Ba2TiSnO6 (space group Fm-3m), lead-on-barium substitution (PbBa), 1 out of 8 by DFT (LDA) -> substitution energy 4.8 eV
Ta3MoS6Se2 (space group Imm2), antimony-on-sulfur substitution (SbS) (site 2 of 3), 1 out of 12 by rVV10 -> electronic density of states near the Fermi level (within about 0.4 eV) 0.582 states/eV per atom
Sr4Zn2AlSi5 (space group P-6m2), gallium-on-zinc substitution (GaZn), 1 out of 6 by DFT (r2SCAN) (remark: doubtful: the cells may differ in a second way, such as a distortion that only some of them made, so their differences needn't come from the stated change) -> lattice constant a 4.208 Å, unit-cell parameter c 18.72 Å
Sc6CoAg2 (space group Amm2), neutral silver vacancy (VAg), calculated in a cell of 27 atoms by DFT (r2SCAN) -> maximum host-atom displacement 0.465 Å